| Crystal | Symmetry | System | Theory | Remark | E<sub>vac</sub> − E<sub>CBM</sub> [eV] | measured |
|---|---|---|---|---|---|---|
| ordered ZrNCl<sub>0.75</sub>Br<sub>0.25</sub> | - | two-dimensional crystal | GGA-PBEsol | doubtful | 4.72 | - |
| HfO2 | P42/nmc | (100) surface, 5.3 Å film | GGA-PBE | - | 2.04 | HfO2 (phase not stated): electron affinity = 2.5 eV |
| Ge2N2O | - | (110) film, about 9 Å thick, with As for the outermost N | HSEsol | - | 5.02 | - |
| trigonal ordered In<sub>0.5</sub>Ga<sub>0.5</sub>Se | P3m1, trigonal | two-dimensional crystal, 2 ML | LDA | doubtful | 4.81 | - |